Computed values

At the DFT-HSE06 level, Sr₂PbSnO (P4/mmm) (remark: doubtful: the cell and its end members may not have kept one structure) shows an energy relative to the composition-weighted average of Sr₃SnO and Pb₃SnO in their Pm-3m forms of -63.28 meV/atom.